Formula	Symmetry	Case	Theory	Remark	Result
polar orthorhombic (Pca21) ZrO2 with Ge on 3.12% of the cation sites	-	stress-free, one quasi-random Zr31GeO64 cell, single domain, axis 1 the long one and 3 along the polarization as counted from fluorite	r2SCAN	not checked against measurements	piezoelectric constant d33 -1.9 pm/V; piezoelectric constant d31 -5.3 pm/V; piezoelectric constant d32 -2.9 pm/V; piezoelectric constant d15 -5.2 pm/V; piezoelectric constant d24 10.9 pm/V; piezoelectric constant d33,f of a clamped film (along c) -4.14 pm/V
nickel monosilicide	Pnma, no. 62	O substituting for Si in an off-center position	r2SCAN	-	relaxation volume (192-site supercell) -0.6 Å³; distance from the defect atom to the nearest Si atom 1.71 Å; displacement of the O defect atom from the center of its site 0.81 Å; Bader charge of the O defect atom -1.35 e
Ir(acac) adsorbed on Ir(211)	-	acac: acetylacetonate	RPBE//rev-vdW-DF2	the same calculation in rev-vdW-DF2 missed its lab check	formation energy (against Ir(s), CH4(g), H2O(g) and H2(g)) 5.97 eV
A-lanthanum oxide	-	oxygen divacancy (V$_\text{O}$–V$_\text{O}$), charge -3, spin 3/2, on the O site with 4 La at a mean 2.39 Å and the O site with 4 La at a mean 2.39 Å, about C2h symmetry, nucleus: La with 5 O at 2.40 to 2.90 Å, with the most spin, mean of 2 alike	HSE06	the ground state is unsure	net spin on the atom (in its Voronoi cell) 0.548 electrons; net s spin on the atom (in its PAW sphere) 0.009 electrons; net p spin on the atom (in its PAW sphere) 0.019 electrons; net d spin on the atom (in its PAW sphere) 0.182 electrons; net f spin on the atom (in its PAW sphere) 0.012 electrons
aqueous [ZrCl$_{3}$(OH)$_{2}$(H$_{2}$O)]⁻ ion	-	octahedral coordination, spin singlet	ωB97M-V/SMD//B3LYP-D4 with no outer waters	-	HOMO energy -9.626 eV; LUMO energy (may be a diffuse state) 0.581 eV; continuum solvation energy -260.1 kJ/mol; dipole moment (about the center of mass) 5.88 D
amorphous InGaZnO$_{4}$ with a low mass density of 4.75 g cm⁻³	-	O atom (bonded to 1 In, 1 Ga and 1 Zn; 2.75 Å from the defect) at an O vacancy holding one H (charge -1; as H on metal; the missing O was bonded to 2 In and 1 Zn; nearest metals In at 2.1 Å, In at 2.1 Å, Zn at 2.2 Å, Zn at 2.7 Å and Zn at 3.6 Å)	r2SCAN	not checked against measurements; a learned potential made the glass; metals trap two of the electrons, and in HSE06 such forms are almost never as stable as charge +1; without the cell's charged background, about 0.2 eV higher per unit of positive charge; with the core hole its sign may differ	initial-state O 1s binding-energy shift (relative to its element's mean in the defect-free film) -0.20 eV; initial-state O 1s binding-energy shift (relative to the same atom without the defect) 0.08 eV
gas-phase reaction TeCl(NEtMe) → TeCl + NEtMe	-	-	a collision-limit estimate on PBE0-D3(BJ)	not checked against measurements; spin-orbit coupling is treated only roughly	log10 of an upper bound on the high-pressure rate constant in s⁻¹ (200 °C) -1.9; log10 of an upper bound on the high-pressure rate constant in s⁻¹ (300 °C) 1.7; log10 of an upper bound on the high-pressure rate constant in s⁻¹ (400 °C) 4.2
silicon	-	substitutional boron dopant paired with a substitutional gold dopant (B$_\text{Si}$–Au$_\text{Si}$), charge 0, spin 1, about C1 symmetry, nucleus: Si with 4 Si at 2.35 to 2.36 Å, 6.82 Å from the atom with the most spin	PBEsol on HSE06 geometries	the ground state is unsure	net spin on the atom (in its Voronoi cell) 0.034 electrons
rocksalt-structured MgO	-	(111) film at 0% biaxial strain, space group Fm-3m	r²SCAN+rVV10	not checked against measurements	share of O in the valence band edge 0.98; share of O in the conduction band edge 0.51; share of Mg in the conduction band edge 0.49
an O vacancy in amorphous In2O3	-	180-atom sample no. 1	HSE06 (relaxed in HSE06)	a learned potential made the glass; not checked against measurements; the RPA puts such levels lower in energy	transition level below conduction band (+2/0, between each charge's most stable site) -0.60 eV
coherently strained Ti on Au(110)	-	-	rev-vdW-DF2	the same calculation in r2SCAN+rVV10 missed its lab check on wetting	energy per atom to add monolayer 1 from the unstrained bulk metal (negative if it wets) -0.02 eV; energy per atom to add monolayer 2 from the unstrained bulk metal 0.33 eV; energy per atom to add monolayer 3 from the unstrained bulk metal -0.46 eV; change in surface energy from the first monolayer, against the bulk metal -0.03 J/m²; binding energy per atom of the first monolayer against free atoms (positive if bound) 5.41 eV; energy per atom to bury the first monolayer under the substrate's top layer -0.81 eV
HfZrO4	Pc	N on O's site next to Sr on Hf's site, polar orthorhombic phase, Hf and Zr in alternate (001) planes, charge 0, at a 3-fold site of O, C1 symmetry, local vibrational mode: the only one, mainly a stretch of O-N	RPBE at r²SCAN's lattice	its lab check passed, but had no case like this	harmonic wavenumber 992 cm-1